Computed values

crystal & case & method & remark & vertical optical emission energy, defect to valence band, charge +2 before capture [eV] & optical ionization energy (vertical) for hole detrapping from charge +3 [eV] \\
\hline
monoclinic HfO₂ & interstitial hafnium, total magnetic moment 1 μB for q = +3 and 0 μB for q = +2 & HSE06 & the host also self-traps holes; such energies were too low in their lab check & 3.11 & 4.70 \\